DFT results

Crystal & Symmetry & Functional & Result \\
\hline
Y$_3$Sc$_2$S$_7$ & C2/m & r²SCAN & interband ε2 (0.5 eV) 4.2; interband ε2 (0.75 eV) 3.8; interband ε2 (1 eV) 4.5; interband ε2 (1.25 eV) 4.0; interband ε2 (1.5 eV) 2.6; interband ε2 (2 eV) 0.50 \\
Ba$_3$AgIn$_2$ & Cmmm & r²SCAN & interband ε2 (0.5 eV) 31; interband ε2 (0.75 eV) 32; interband ε2 (1 eV) 29; interband ε2 (1.25 eV) 29; interband ε2 (1.5 eV) 17; interband ε2 (2 eV) 14 \\
Sr$_6$RhPd & C2/m & r²SCAN+rVV10 & interband ε2 (3 eV) 4.7; interband ε2 (5 eV) 1.6 \\
BaCa2Al2Ge2 & Immm & r²SCAN & interband ε2 (0.5 eV) 2.3; interband ε2 (0.75 eV) 5.4; interband ε2 (1 eV) 8.0; interband ε2 (1.25 eV) 11; interband ε2 (1.5 eV) 9.5; interband ε2 (2 eV) 12 \\